[DFT-PBEsol] potassium lithium thorium oxide K2Li2ThO4 (space group C2/m), (001) biaxial strain, ε = -2.25%: atomic volume = 15.3 Å^3/atom
[DFT-r2SCAN] K2MoCl4Br2 (space group I4/mmm): highest spin magnetic moment among all atomic sites = 1.501 μ_B
[DFT-r2SCAN] ordered Mg0.5Cd0.25Zn0.25Te (space group Pmm2): ε_∞ (isotropic average) = 6.174, direction-averaged n(0) = 2.485
[DFT-HSE06] Cd2Si2AsP3 (space group C2) (remark: without LO-TO splitting): top zone-centre optical mode = 487 cm^-1